monoclinic Mo1 Sc2 (space group C2/m, #12) was studied in r²SCAN, where its nearest neighbours (Mo–Mo) equals 2.50 Å and its nearest neighbours (Sc–Mo) equals 2.91 Å.
monoclinic Li3 Pa1 Te6 V2 (space group C2/m, #12) was studied in r²SCAN+rVV10, where its nearest neighbours (V–Te) equals 2.86 Å, its nearest neighbours (Li–Te) equals 2.87 Å and its nearest neighbours (Pa–Te) equals 2.99 Å.
Within r²SCAN, rhombohedral Li4 S8 Sn3 (space group R-3m, #166) is found to have a nearest neighbours (Li–S) of 2.40 Å, a nearest neighbours (Sn–S) of 2.55 Å and a nearest neighbours (Li–Li) of 2.58 Å.
Within r²SCAN, orthorhombic B3 Ni1 Ta3 (space group Cmcm, #63) is found to have a nearest neighbours (B–B) of 1.89 Å, a nearest neighbours (Ni–B) of 2.14 Å and a nearest neighbours (Ta–B) of 2.39 Å.
triclinic Ag7 Au1 Pd4 (space group P-1, #2) was studied in r²SCAN, where its nearest neighbours (Ag–Ag) equals 2.80 Å, its nearest neighbours (Pd–Ag) equals 2.83 Å and its nearest neighbours (Pd–Au) equals 2.83 Å.
Within r²SCAN, orthorhombic Ba6 Bi1 Ge2 (space group Immm, #71) is found to have a nearest neighbours (Ge–Ge) of 2.62 Å, a nearest neighbours (Ba–Ge) of 3.34 Å and a nearest neighbours (Ba–Bi) of 3.63 Å.
monoclinic F8 Mn3 (space group Cc, #9) was studied in r²SCAN+U+rVV10, where its nearest neighbours (Mn–F) equals 1.82 Å.
tetragonal In3 K2 Mg5 (space group I4/mmm, #139) was studied in r²SCAN, where its nearest neighbours (Mg–In) equals 2.98 Å, its nearest neighbours (Mg–Mg) equals 3.11 Å and its nearest neighbours (K–In) equals 3.61 Å.
Ir3GaAl2 (space group P4/mmm) was studied in r²SCAN, where its nearest neighbours (Ir–Al) equals 2.60 Å and its nearest neighbours (Ir–Ga) equals 2.61 Å.
monoclinic Cu2 La2 Mg3 (space group C2/m, #12) was studied in r²SCAN, where its nearest neighbours (Cu–Cu) equals 2.47 Å, its nearest neighbours (Mg–Cu) equals 2.70 Å and its nearest neighbours (La–Cu) equals 2.89 Å.
RbAtF2 (space group R-3m) was studied in r²SCAN, where its nearest neighbours (At–F) equals 2.19 Å and its nearest neighbours (Rb–F) equals 2.86 Å.
Within r²SCAN, orthorhombic Ni7 P4 Sr2 (space group Pmn2_1, #31) is found to have a nearest neighbours (Ni–P) of 2.15 Å and a nearest neighbours (Sr–P) of 3.05 Å.
C5H5AgN2O4 (space group C2/c) was studied in r²SCAN+rVV10, where its nearest neighbours (N–H) equals 1.02 Å, its nearest neighbours (C–H) equals 1.08 Å, its nearest neighbours (O–N) equals 1.24 Å, its nearest neighbours (C–O) equals 1.28 Å and its nearest neighbours (Ag–O) equals 2.28 Å.
ScMgPdAu (space group F-43m) was studied in r²SCAN, where its nearest neighbours (Mg–Pd) equals 2.84 Å and its nearest neighbours (Sc–Au) equals 2.84 Å.
Within r²SCAN, Ba3LaTi2O9 (space group P-3m1) is found to have a nearest neighbours (Ti–O) of 1.87 Å, a nearest neighbours (La–O) of 2.35 Å and a nearest neighbours (Ba–O) of 2.79 Å.
Gd3Pd6Sb5 (space group Pmmn) was studied in r²SCAN, where its nearest neighbours (Pd–Sb) equals 2.59 Å, its nearest neighbours (Gd–Pd) equals 3.25 Å and its nearest neighbours (Gd–Sb) equals 3.26 Å.